Simulation summary

formula; symmetry; system; theory; lowest optical phonon at the zone centre (negative if imaginary) [cm⁻¹]
L12 TaRh3; -; -; r2SCAN meta-GGA; 125.6
ZrSi5Ge6; C2; -; DFT (PBEsol); 38.59
BaGeF6; R-3m; (0001) plane strained biaxially by +1.6%; MACE-MPA-0 (machine-learned potential); 42.60
MgZnO2 (magnesium zinc oxide); Pmc21; -; DFT (PBEsol); 97.94
cubic Li3Bi; Fm-3m; -; PBE+D3(BJ); 189.8
Ga6Sb5Bi; P-4m2; -; DFT (PBE); 32.59
Au3Cu5Sn8; P-3m1; -; SevenNet-0 (machine-learned potential); 22.66
NbNiAl2; Fm-3m; -; MACE-MPA-0 (machine-learned potential); 122.4